Simulation summary

Formula; Symmetry; Theory; Result
monoclinic Ba2InGa2; C2/c, No. 15; r2SCAN; "abs. cross section per particle volume (small sphere in water, 400–700 nm) 20 μm²/μm³; abs. cross section per particle volume (small sphere in water, 700–1350 nm) 5.9 μm²/μm³"
triclinic Li2Ni3O6; P-1, No. 2; r2SCAN+U; mean atomic volume 9.1 Å3/atom
monoclinic Mn6OF11; Cm, No. 8; r2SCAN+U; mean atomic volume 12.7 Å3/atom
monoclinic Cs3UF6; C2/m, No. 12; r2SCAN+U shifted to the HSE06 gap; "calculated energy difference ΔE (absorption onset minus band gap) 1.95 eV; threshold energy for direct absorption of 10 per micrometer 8.51 eV; direct contribution to the absorption coefficient at 589 nm 0.041 per μm; limiting efficiency of a 0.5-micrometre-thick solar cell based on the direct absorption spectrum 2.5 %"
monoclinic ScPtGaAl; C2/m, No. 12; r2SCAN; "modulus of rigidity 61.9 GPa; Young's modulus E 160 GPa; Poisson's ratio ν 0.29; crystallographic density D_x 8.19 g/cm3; bulk modulus −V(∂P/∂V) 125 GPa; universal anisotropy index A^U 0.65"
orthorhombic ZnTeO4; Pbcn, No. 60; r2SCAN; valence-band separation E_v1 − E_v2 0.00 eV
cubic TaMnRuGa; F-43m, No. 216; r2SCAN; "unscreened plasma energy of the conduction electrons 3.00 eV; lowest plasmon excitation energy 19.10 eV; α_s (opaque sample) 48 %; fraction of daylight transmitted by a 10-nm-thick film 20 %; mean ε2 over 800–2500 nm (interband only, no Drude term) 29"
CH8N10; P-1; r2SCAN+rVV10; "main component V_zz of the EFG tensor at C 2.58 ×10²¹ V/m²; quadrupole asymmetry parameter for carbon 0.07"
hexagonal AmCd3P3; P63/mmc, No. 194; r2SCAN; formation enthalpy -0.54 eV/atom
hexagonal LaMgIn; P-62m, No. 189; r2SCAN; "elastic constant C11 83.4 GPa; elastic constant C12 25.1 GPa; elastic constant C13 34.3 GPa; elastic constant C33 91.0 GPa; elastic constant C44 47.7 GPa"
tetragonal Mg5Ga2Sn; I4/mcm, No. 140; r2SCAN; "average QTAIM atomic volume of Mg 8.2 Å3; average QTAIM atomic volume of Ga 37.5 Å3; average QTAIM atomic volume of Sn 55.1 Å3"
orthorhombic BaCa2Rh; Cmcm, No. 63; r2SCAN; "elastic constant C44 11.4 GPa; elastic constant C55 17.6 GPa; elastic constant C66 13.8 GPa"
tetragonal ScTi2Zn3; P4/mmm, No. 123; r2SCAN; "plasma energy ħω_p 2.71 eV; v_F,rms 3.30 ×10⁵ m/s; figure of merit ρ_0λ 23.3 ×10⁻¹⁶ Ω m²"
TlAs4O6I; P6/mmm; r2SCAN+rVV10; "main component V_zz of the EFG tensor at O 10.2 ×10²¹ V/m²; quadrupole asymmetry parameter for oxygen 0.84; abs(C_Q) for O 6.31 MHz; highest NQR transition frequency for O 1.71 MHz; main component V_zz of the EFG tensor at I 3.80 ×10²¹ V/m²; quadrupole asymmetry parameter for iodine 0.00"
orthorhombic Ti4Mn3Pt; Pmmm, No. 47; r2SCAN; "saturation magnetic polarisation J_s 0.092 T; electron spin polarisation at ε_F -66 %"
Cu6AlSn; Pmm2; r2SCAN; "average QTAIM atomic volume of Cu 13.2 Å3; average QTAIM atomic volume of Al 8.2 Å3; average QTAIM atomic volume of Sn 17.2 Å3"